Computed values

| Crystal | Symmetry | Theory | Mean ε2 over 800–2500 nm (interband only, no Drude term) |
|---|---|---|---|
| iron nickel arsenide (FeNiAs) | P4/nmm, No. 129 | r²SCAN | 22 |
| neodymium rhenium boride (Nd2Re3B6) | C2/c, No. 15 | r²SCAN | 25 |
| Ba-Co-Zn-Ga compound BaCoZn2Ga | P4/mmm, No. 123 | r²SCAN | 13 |
| Hf-Pd-Pt compound HfPd6Pt | P4/mmm, No. 123 | r²SCAN | 42 |